| Crystal | Symmetry | Case | Theory | Result | experiment |
|---|---|---|---|---|---|
| Ni | Fm-3m | - | LDA | Debye characteristic temperature from elastic data 532.8 K | Debye temperature = 450 K (fcc) |
| perovskite strontium ferrate(IV) | - | -1% (001) biaxial strain | PET-OMat-S (machine-learned potential) | E_strain 2.081 meV per atom; average of the two in-plane principal stresses (tension taken as positive) -2.818 GPa | - |
| LaGaN2 | #152 | under uniaxial strain of -1.2% in the [0001] direction | r²SCAN | volume per atom 15.1 Å3/atom | - |
| TiTaNiAl5 | #3 | - | PET-OMat-S (machine-learned potential) | formation energy from the elements -0.32 eV/atom | - |